DFT results

Formula, Space group, Case, Theory, Remark, Ionization potential [eV]
Hf2SnS5Se, -, "point defect Se(S)^{×} (site 2 of 5) in a sheet, 27-site supercell", HSE06, doubtful, 6.89
InGa5Te4S2, Cm, "2D sheet, 3L", r²SCAN+D3(BJ), doubtful, 5.41
(10-10) wurtzite BP surface, -, 8.3 Å thin film, HSE06@PBE, -, 5.56
(010) ordered Sn0.5Ge0.25Si0.25 surface, P21/m, "hydrogen-terminated film, 4.3 Å thick", r²SCAN, -, 5.10
(010) Lu2S2Te surface, Immm, 13.1 Å thin film, HISS, -, 6.23
Hf2TiSnS8, C2/m, "2D sheet, 2L", optB88-vdW, -, 6.76
(10-11) ilmenite ZnSnO3 surface, -, 8.7 Å thin film, r²SCAN, -, 7.03
Sr3P2, P-3m1, "(10-10) surface, 8.8 Å film", HSE06, -, 3.66